hexagonal AsGe2Li3Sc3 (No. 189) by anisotropic Eliashberg theory in PBEsol → superconducting critical temperature Tc (anisotropic Migdal–Eliashberg) 6.3 K
cubic PtRa2 (No. 227) by anisotropic Eliashberg theory in PBEsol → superconducting critical temperature Tc (anisotropic Migdal–Eliashberg) 0.0 K
orthorhombic B2MoTi2 (No. 65) by anisotropic Eliashberg theory in PBEsol → superconducting critical temperature Tc (anisotropic Migdal–Eliashberg) 1.1 K
ZrTiN (Cmmm) by anisotropic Eliashberg theory in PBEsol → superconducting critical temperature Tc (anisotropic Migdal–Eliashberg) 0.8 K
AlNTi2 MAX phase by anisotropic Eliashberg theory in PBEsol → superconducting critical temperature Tc (anisotropic Migdal–Eliashberg) 0.0 K
Heusler Au2InZr by anisotropic Eliashberg theory in PBEsol → superconducting critical temperature Tc (anisotropic Migdal–Eliashberg) 0.5 K
LaTh2 (P-3m1) by anisotropic Eliashberg theory in PBEsol → superconducting critical temperature Tc (anisotropic Migdal–Eliashberg) 6.5 K
orthorhombic BaIn (No. 63) by anisotropic Eliashberg theory in PBEsol → superconducting critical temperature Tc (anisotropic Migdal–Eliashberg) 0.0 K
orthorhombic AcSi2Tc4 (No. 65) by anisotropic Eliashberg theory in PBEsol → superconducting critical temperature Tc (anisotropic Migdal–Eliashberg) 4.9 K
SrIr2GeAs (I4mm) by anisotropic Eliashberg theory in PBEsol → superconducting critical temperature Tc (anisotropic Migdal–Eliashberg) 0.5 K
Ra3Au (P-3m1) by anisotropic Eliashberg theory in PBEsol → superconducting critical temperature Tc (anisotropic Migdal–Eliashberg) 0.0 K
orthorhombic Ag2SrTl (No. 51) by anisotropic Eliashberg theory in PBEsol → superconducting critical temperature Tc (anisotropic Migdal–Eliashberg) 0.0 K
tetragonal Cu2LiP2 (No. 139) by anisotropic Eliashberg theory in PBEsol → superconducting critical temperature Tc (anisotropic Migdal–Eliashberg) 0.0 K
cubic PoTh (No. 221) by anisotropic Eliashberg theory in PBEsol → superconducting critical temperature Tc (anisotropic Migdal–Eliashberg) 0.0 K
tetragonal Al2SiZr (No. 139) by anisotropic Eliashberg theory in PBEsol → superconducting critical temperature Tc (anisotropic Migdal–Eliashberg) 3.3 K
tetragonal SSiTi (No. 139) by anisotropic Eliashberg theory in PBEsol → superconducting critical temperature Tc (anisotropic Migdal–Eliashberg) 0.0 K